{"compound": "Pb/InAs(110)", "method": "r²SCAN with HSE06 band edges", "remark": "this method failed a lab check: a barrier's change between two contacts on one III–V crystal; this method failed a lab check: a barrier's change between two nitrides or other such compounds on Si or Ge", "n-type Schottky barrier height [eV]": -0.198, "p-type Schottky barrier height [eV]": 0.447}
{"compound": "film of FeB-type ZrGe(010) on fcc Cu(100), coincidence cell 2", "method": "r²SCAN+rVV10", "W_sep [J m-2]": 2.62, "minimum distance across the interface d_min [Å]": 2.30, "Φ(ZrGe) − Φ(Cu) [eV]": -1.12}